Simulation summary

## clean Ti-terminated TiN(111) surface with an adsorbed Mn_3 cluster, lowest flat-lying form
DFT-PBEsol results
remark: the slab's magnetism may be an artefact
d_min(Mn-Mn) in the cluster: 2.61 Å
min. distance to a surface titanium atom: 2.55 Å
cluster net charge from Bader analysis: -1.40 e
μ_spin(cluster), Hirshfeld: 10.2 Bohr magnetons
cluster/support interaction energy with the isolated cluster kept at its adsorbed geometry (positive for attraction): 8.85 eV

## a 2-atom Mn cluster on monolayer h-BN, lowest flat-lying form
r²SCAN+rVV10 results
d_min(Mn-Mn) in the cluster: 2.61 Å
min. distance to a surface nitrogen atom: 2.45 Å
cluster net charge from Bader analysis: 0.38 e
μ_spin(cluster), Hirshfeld: 10.0 Bohr magnetons
cluster/support interaction energy with the isolated cluster kept at its adsorbed geometry (positive for attraction): 0.45 eV

## a 4-atom Mn cluster on Cu(111), lowest flat-lying form
r²SCAN+rVV10 results
d_min(Mn-Mn) in the cluster: 2.74 Å
min. distance to a surface copper atom: 2.47 Å
cluster net charge from Bader analysis: 1.51 e
μ_spin(cluster), Hirshfeld: 0.3 Bohr magnetons
cluster/support interaction energy with the isolated cluster kept at its adsorbed geometry (positive for attraction): 8.09 eV

## graphene with an adsorbed Mn_4 cluster, lowest flat-lying form
r²SCAN+rVV10 results
d_min(Mn-Mn) in the cluster: 2.67 Å
min. distance to a surface carbon atom: 2.51 Å
cluster net charge from Bader analysis: 1.35 e
μ_spin(cluster), Hirshfeld: 0.0 Bohr magnetons
cluster/support interaction energy with the isolated cluster kept at its adsorbed geometry (positive for attraction): 1.29 eV

## a 6-atom Mn cluster on monolayer WSe2, lowest flat-lying form
r²SCAN+rVV10 results
remark: the flat form isn't level
d_min(Mn-Mn) in the cluster: 2.56 Å
min. distance to a surface selenium atom: 2.57 Å
cluster net charge from Bader analysis: 1.58 e
μ_spin(cluster), Hirshfeld: 0.2 Bohr magnetons
cluster/support interaction energy with the isolated cluster kept at its adsorbed geometry (positive for attraction): 3.11 eV

## a 5-atom Mn cluster on bare AlN(10-10), lowest flat-lying form
r²SCAN+rVV10 results
d_min(Mn-Mn) in the cluster: 2.61 Å
min. distance to a surface nitrogen atom: 1.96 Å
cluster net charge from Bader analysis: 1.51 e
μ_spin(cluster), Hirshfeld: 4.9 Bohr magnetons
cluster/support interaction energy with the isolated cluster kept at its adsorbed geometry (positive for attraction): 9.94 eV

## a 2-atom Mn cluster on monolayer MoS2, lowest flat-lying form
r²SCAN+rVV10 results
d_min(Mn-Mn) in the cluster: 2.82 Å
min. distance to a surface sulfur atom: 2.24 Å
cluster net charge from Bader analysis: 1.49 e
μ_spin(cluster), Hirshfeld: 8.6 Bohr magnetons
cluster/support interaction energy with the isolated cluster kept at its adsorbed geometry (positive for attraction): 2.29 eV

## a 5-atom Mn cluster on W(110), lowest flat-lying form
r²SCAN+rVV10 results
d_min(Mn-Mn) in the cluster: 2.74 Å
min. distance to a surface tungsten atom: 2.55 Å
cluster net charge from Bader analysis: 1.02 e
μ_spin(cluster), Hirshfeld: 4.6 Bohr magnetons
cluster/support interaction energy with the isolated cluster kept at its adsorbed geometry (positive for attraction): 14.25 eV

## clean GaN(101̄0) surface with an adsorbed Mn_2 cluster, lowest flat-lying form
r²SCAN+rVV10 results
d_min(Mn-Mn) in the cluster: 2.72 Å
min. distance to a surface nitrogen atom: 2.04 Å
cluster net charge from Bader analysis: 1.01 e
μ_spin(cluster), Hirshfeld: 0.0 Bohr magnetons
cluster/support interaction energy with the isolated cluster kept at its adsorbed geometry (positive for attraction): 4.61 eV